- Bi2SbAsSeTe5 [Pm]: DFT-HSE06 (remark: doubtful: it includes the strain energy of another functional's geometry) enthalpy of mixing ΔH_mix from the P2/m end members Bi2Sb2SeTe5 and Bi2As2SeTe5 -1.536 meV/atom